{"formula": "rhombohedral LiSc₂NbO₆", "sg": "No. 146", "case": "(0001) biaxial strain, ε∥ = +4.5%, ε⊥ = 0", "xc": "r²SCAN", "wavenumber of the lowest-lying optical phonon at the Brillouin zone centre (negative if imaginary) [cm-1]": 135.9}